Calculations on CsCl-type CsBr (space group #221) (r2SCAN+rVV10 optimized structure) with PBE0 yield a calculated E$_g$ (direct) of 6.48 eV. Experimentally, CsBr (Pm-3m) has a band gap of 7.3 eV.
With vdW-DF-cx, we obtain for cubic CaZrO$_3$ (space group #221) a calculated E$_g$ (direct) of 3.64 eV.
Calculations on As1 Nb2 Rb3 Se11 (space group #9) (r2SCAN+rVV10 optimized structure) with r2SCAN0 yield a calculated E$_g$ (direct) of 2.85 eV.
Calculations on tetragonal TlS (space group #140) (r2SCAN+rVV10 optimized structure) with G0W0@HSE06 yield a calculated E$_g$ (direct) of 1.94 eV. When TlS (α-NaFeO2 type, R-3m) is measured, the optical gap is 1.0 eV (normal conditions, approximate, optical absorption).